First-principles data

formula  space group  system  method  remark  highest stable charge [e]  lowest stable charge [e]
ZrO₂  #137  interstitial Na atom  DD-RSH-CAM  a lower state may be missing; a further charge may be stable; this method missed its lab check  1  0.00